Computed values

CH2NH(ads) → CH2(ads) + NH(ads) on TiSi(210) (Si termination, cell axes b < c < a) | rev-vdW-DF2 (remark: not checked against measurements) | reaction energy relative to isolated adsorbed species, without coadsorbate interactions -1.02 eV
Ru(0001) slab with H adatoms in threefold fcc sites at full monolayer coverage, O atom (in C2H2F3O2; bonded to C, and to 3 Ru of the surface) of reacted CF3COOH (turned into C2H2F3O2 (with H from the slab, on Ru)), coverage 0.99 per nm² | PBEsol ΔSCF on r2SCAN+rVV10 geometries (remark: not checked against measurements; other products may be lower) | O 1s binding energy shift relative to O bonded to C in gas-phase CF3COOH (work function of the adsorbate-free surface added) -2.89 eV
one bromine atom replacing a host atom 4.0 Å beneath the (111) face of ferromagnetic nickel | rev-vdW-DF2 | vertical position of Br above the clean surface's outermost atoms -3.96 Å | distance of Br from the ideal lattice position 0.05 Å | r(Br–nearest Ni) 2.52 Å | Bader effective charge of Br -0.26 e | change in the slab's magnetic moment -1.5 μB | maximum host-atom displacement 0.16 Å
anatase TiO2 with 2 In for Ti and 2 interstitial H in 8 formula units, lowest arrangement found, stress-free, space group P1, the ideal anatase cell's axes a ≤ b, single domain at 0 K and fixed strain | DFT (LDA) (remark: the same calculation in r2SCAN+rVV10 missed its lab check) | directionally averaged static relative permittivity εr 32.4 | total (electronic + ionic) dielectric constant along a 28.0 | static κ along the b axis 49.3 | total (ionic + electronic) dielectric constant in the c direction 19.7
bare TiN(100) slab, tricarbonyl(1,3-cyclohexadiene)ruthenium adsorbed on a full inhibitor layer of butanethiol (bound by BuSH → C4H9S* + ½ H2; 5.6 per nm²), 1.78 nm² cell | optB88-vdW//r2SCAN+rVV10 (remark: not checked against measurements; its electronic state is in doubt; the reference layer relaxed to a lower form) | non-dissociative adsorption energy (negative if bound) -0.54 eV
carbon (C) in Fd-3m, in shear on (110) along [1-10], other stresses relaxed | DFT-r2SCAN | interatomic distance of the C-C neighbours stretched most by the load at 17.5% strain in shear 1.563 Å | interatomic distance of the C-C neighbours stretched most by the load at 21% strain in shear 1.573 Å | interatomic distance of the C-C neighbours stretched most by the load at 24.5% strain in shear 1.585 Å | interatomic distance of the C-C neighbours stretched most by the load at 28% strain in shear 1.600 Å | interatomic distance of the C-C neighbours stretched most by the load at 31.5% strain in shear 1.617 Å | interatomic distance of the C-C neighbours stretched most by the load at 35% strain in shear 1.636 Å
gaseous W(CO)(NH3), name: ammine(carbonyl)tungsten | PBE0-D3(BJ)//ωB97X-D3(BJ) (remark: not checked against measurements) | vertical ionization energy 5.64 eV | adiabatic IP 5.63 eV | EA_v 0.62 eV | adiabatic electron affinity EA_ad 0.81 eV
bare Mo(110), C atom (in C3H7Si; bonded to 2 H and 2 C) of reacted Si(nPr)Cl3 (split into C3H7Si (on Mo) and 3 × Cl (on Mo)), coverage 0.89 per nm² | r2SCAN ΔSCF on r2SCAN+rVV10 geometries (remark: not checked against measurements; other products may be lower) | initial-state part of the C 1s shift (relative to C bonded to 2 H and 2 C in gaseous Si(nPr)Cl3, after adding the adsorbate-free surface's work function) -0.01 eV
gaseous [BaH2]2 | PBE0-D3(BJ) | d_Ba-H (central atom-ligand bond) 2.412 Å | intrinsic atomic orbital (IAO) charge of the central Ba atom 1.69 e | Bader charge of the central Ba atom 1.34 e | r(M···M) between the two central atoms 3.176 Å
amorphous In-Ga-Zn oxide (In:Ga:Zn = 5:1:6), O atom (neighbours Zn at 1.91 Å (which has 4 O), In at 2.15 Å (5 O), In at 2.35 Å (6 O), In at 2.43 Å (6 O); 2.79 Å from the defect) at an O vacancy (charge +2; the missing O was bonded to 2 In and 2 Zn; nearest metals Zn at 1.9 Å, In at 2.2 Å, In at 2.3 Å, Zn at 2.6 Å and Ga at 3.2 Å), 1 eV broadening, energy scale calibrated to ZnO's measured peak | r2SCAN with a full core hole (remark: not checked against measurements; a learned potential made the glass) | oxygen K-edge photoabsorption cross section at peak 1 of 4 1.08 Mb | O K-edge XAS peak cross-section (peak 2 of 4) 0.71 Mb | maximum cross-section of the 3rd of 4 peaks in the O K-edge absorption spectrum 0.41 Mb | photoabsorption cross-section σ at O K-edge peak 4 of 4 0.37 Mb
formation of CH2F⁺ by gas-phase elimination of atomic O from the rearranged molecular ion CH2FO⁺, parent molecule: fluoromethoxy radical | ωB97M-V//ωB97X-D3(BJ) (remark: not checked against measurements) | ΔE of dissociation at 0 K 6.20 eV
a-SiO2 with F coverage of 4.1 nm⁻², O atom (in Cl3MoO; bonded to Mo) of reacted MoOCl4 (split into Cl3MoO (on O) and Cl (on Si)), coverage 0.69 per nm² | r2SCAN+rVV10 (remark: one small patch, and a learned potential made the glass; the surface is metastable, as it has a lower form; other products may be lower) | O-Mo bond distance 1.65 Å | height above the topmost non-hydrogen atom of the adsorbate-free surface 2.4 Å
Ga2O3 with an amorphous structure, Ga atom (neighbours O at 1.87, 1.92, 1.92 and 1.92 Å; nearest metal Ga at 2.77 Å; 1.81 Å from the defect) at an O vacancy (charge +1; the missing O was bonded to 3 Ga; nearest metals Ga at 1.5 Å, Ga at 1.8 Å, Ga at 2.3 Å, Ga at 3.2 Å and Ga at 3.3 Å) | HSE06 on r2SCAN geometries (remark: not checked against measurements; a learned potential made the glass; this method's Ga and In couplings were 30 to 70% too small in two measured radicals; the isotropic part lacks core polarization; this form is never the stable one in HSE06) | isotropic hyperfine coupling a_iso of gallium-69 750 MHz | principal value of A(⁶⁹Ga) with the smallest magnitude 698 MHz | gallium-69 principal hyperfine parameter A of intermediate magnitude 702 MHz | ⁶⁹Ga hyperfine coupling Azz (largest-magnitude principal value) 849 MHz
a-GaZnO (Ga:Zn = 5:1), Zn atom (bonded to 5 O; 2.43 Å from the defect) at interstitial H (charge +1; as a hydroxyl; nearest metals Ga at 2.4 Å, Zn at 2.4 Å, Ga at 2.6 Å, Ga at 3.1 Å and Ga at 3.2 Å) | HSE06 on r2SCAN geometries (remark: such values missed their lab check; a learned potential made the glass) | nuclear quadrupole coupling constant C_Q of ⁶⁷Zn 15.8 MHz
otherwise clean (11-20)-oriented GaN surface, reaction NH3(g) + CH3* → NH2* + CH4(g) (exchange with a surface group; the molecule's H atom bonds to the surface group's C atom, and the rest of the molecule stays on the surface) at a surface Ga atom, a neighbouring N bears H, 1.14 nm² cell | r2SCAN+rVV10 (remark: the saddle covers only part of the step) | R(H-C) in the transition-state geometry, new bond 1.27 Å | d(N–H) at the TS (bond cleaved) 1.58 Å | d(Ga–C) at the TS (bond cleaved) 2.18 Å | lower bound on ν_imag at the transition state 785 1/cm
single Al adatom on the fcc Al (331) surface, ideal cut | DFT-r2SCAN (remark: not checked against measurements) | Vineyard frequency prefactor, [-110] crossing hop 6.3 THz | TS imaginary frequency, magnitude, across [-110] 1.5 THz
hydroxylated m-HfO2(-111) (2.3 terminal and 2.3 bridging OH nm⁻²) after exchange of 3.1 OH nm⁻² for F, 1.31 nm² cell | r2SCAN+rVV10 | number of severed backbonds in the slab cell 0.0
surface reaction AlClI3* → AlClI2* + I* on the Al-terminated γ-TiAl(110) surface | rev-vdW-DF2 (remark: this method missed its lab check; a bond is so stretched that an adsorbate may be little more than its pieces; only an estimate, as no saddle converged) | intrinsic activation energy of the surface step, from the adsorbed reactant 0.02 eV
the aqueous cleavage of the Si-Si bond of SiH(OH)2-SiH3 (a cluster model of silicon) by OH⁻, 3 further explicit waters, etchant at 1 mol/L, associative path | ωB97M-V/SMD//B3LYP-D4 (remark: this method missed its lab check) | free energy of the pre-reaction complex with respect to the isolated reactants at 25 °C -9.9 kJ/mol | first transition-state free energy with respect to infinitely separated reactants (silicon–oxygen bond formation and hydrogen transfer, 25 °C) 28.4 kJ/mol | ΔG(INT1, adduct) at 25 °C relative to separated reactants 3.2 kJ/mol | Gibbs free energy of TS2 (Si–Si bond cleavage) relative to the separated reactants at 25 °C 11.3 kJ/mol | free energy of intermediate 2, with the bond cleaved and a new group on the centre, relative to the isolated reactants at 25 °C -28.9 kJ/mol | ΔG(TS3, H transfer) vs. separated reactants at 25 °C -22.2 kJ/mol
the aqueous cleavage of the Si-C bond of Si(OSiH3)3-CH3 (a cluster model of a low-k organosilicate) by NH2O⁻, 3 further explicit waters, etchant at 1 mol/L, associative path | B3LYP-D4/C-PCM (remark: this method missed its lab check; B3LYP-D4 and ωB97M-V disagree, so the saddle may be misplaced) | rise in G at 25 °C evaluated between the same two points as the ωB97M-V barrier 159.6 kJ/mol
gas-phase reaction CdEt2 → CdEt + Et | ωB97M-V//PBE0-D3(BJ) (remark: this method missed its lab check) | bond dissociation enthalpy (BDE) at 298 K 234.0 kJ/mol | ΔG (298 K, 1 bar) 180 kJ/mol | ΔG (500 K, 1 bar) 142 kJ/mol | ΔG (700 K, 1 bar) 104 kJ/mol
m-zirconium(IV) oxide, Cr_Zr defect, net spin 1 μB at charge +1 and 2 μB at charge 0 | HISS (remark: the host also self-traps holes; such values missed their lab check) | vertical photoionization energy for hole emission from charge state +1 2.40 eV
TiO2:Dy (rutile, 2 Dy_Ti + 1 V_O in 16 f.u.), lowest arrangement found, stress-free, space group P1, the ideal rutile cell's axes a ≤ b | DFT-PBEsol (remark: the same calculation in r2SCAN+rVV10 missed its lab check; the rutile cell is partly reconstructed; the rutile cell can't hold a distortion that may lower it; the cell is polar, so this may be a frozen ferroelectric's response; undoped rutile TiO2 comes out much too soft) | soft-mode frequency ωs in the a direction 59 1/cm | soft-mode frequency ωs in the b direction 69 1/cm | soft phonon frequency for polarization along c 59 1/cm | a-axis soft-mode contribution normalized to the a-axis ionic dielectric constant 0.11 | soft-mode fraction of the ionic dielectric constant along b 0.11 | proportion of the ionic dielectric response along c arising from the soft phonon 0.29
gaseous GeCl(OH)2⁺, singlet, cation of: chlorodihydroxogermanium | ωB97X-D3(BJ) | zero-point energy correction 0.811 eV | min. harmonic vib. freq. 175 1/cm | highest normal-mode frequency (harmonic) 3802 1/cm
cation-anion co-doped bulk Al0.67Sc0.33N in the graphite-like hexagonal phase (sheets held planar, Be replacing 4.17% of cations and O replacing 4.17% of anions), stress-free, one quasi-random Al30Sc16Be2N46O2 cell | DFT-r2SCAN (remark: not checked against measurements) | unit-cell dimension a 3.427 Å | c lattice parameter 4.289 Å
copper dialuminide (CuAl2) in I4/mcm, Pd_Al defect | LAK + defect scattering theory (remark: not checked against measurements) | Δρ0,avg/c in the dilute limit 7.42 μΩ cm per at.%
SrAu2Sn2 in P4/nmm, r2SCAN structure | HSE06 + Boltzmann transport with a constant mean free path (remark: not checked against measurements) | transverse orbital magnetoresistance ratio averaged over three axes for field times mean free path of 100 T nm 3.1 % | transverse orbital magnetoresistance ratio averaged over three axes for field times mean free path of 1000 T nm 63 % | longitudinal orbital magnetoresistance Δρ/ρ at Bℓ = 100 T nm, averaged over three axes 1.4 % | longitudinal orbital magnetoresistance Δρ/ρ at Bℓ = 1000 T nm, averaged over three axes 20 %
vacancy-compensated Ba-doped ZrO2 (monoclinic, P21/c) with 6.25% Ba on cation sites and 3.12% vacancies on O sites, clamped to the polar phase's (001) plane at 0% biaxial strain, in its own lowest orientation, one quasi-random Zr30Ba2O62 cell | DFT-PBEsol (remark: not checked against measurements) | mean static k value at fixed strain 21.3 | static permittivity normal to the film at fixed strain, with its long axis along the film's normal and its twofold axis in the film's plane 18.1 | one third of the trace of the optical dielectric tensor 5.28 | lowest principal low-frequency permittivity at constant strain, electronic plus ionic 17.6 | intermediate principal value of the clamped static dielectric tensor 23.0 | highest principal static k value at fixed strain 23.3
amorphous In-Ga-Zn oxide (In:Ga:Zn = 4:1:1), O atom (bonded to 2 In and 1 Ga; 2.86 Å from the defect) at an O vacancy (charge +2; the missing O was bonded to 3 In and 1 Ga; nearest metals In at 2.2 Å, In at 2.3 Å, In at 2.4 Å, Ga at 2.4 Å and In at 3.1 Å) | DFT-r2SCAN (remark: such values missed their lab check; a learned potential made the glass) | ¹⁷O quadrupole coupling constant (C_Q) 4.46 MHz | quadrupolar asymmetry parameter ηQ 0.25
gaseous WFCl3⁻, quartet, anion of: trichlorofluorotungsten | B2GP-PLYP-D3(BJ)//ωB97X-D3(BJ) (remark: the doublet is spin-contaminated, so the true gap may differ much) | doublet-state electronic energy with respect to the quartet state 0.34 eV
C15 Laves phase BaPd2, r2SCAN structure | r2SCAN + SOC + Boltzmann transport with a constant relaxation time (remark: the same calculation in r2SCAN missed its lab check on Hall coefficients for a constant mean free path; the mean Hall coefficient's sign depends on the scattering that is assumed) | ordinary low-field Hall coefficient RH at 295 K (negative for electrons) 16.0 ×10⁻¹⁰ m³/C
cubic rocksalt (B1) GaN with zinc and tantalum substituting 16.7% and 8.33% of the cations, respectively, stress-free, one quasi-random Ga36Zn8Ta4N48 cell | HSE06 on r2SCAN+rVV10 geometries (remark: the same calculation in r2SCAN+rVV10 missed its lab check) | energy relative to the wurtzite phase 733.2 meV per formula unit